- (110)-oriented Al2GeTe surface (space group I-42d): r2SCAN surface energy 0.68 J m⁻²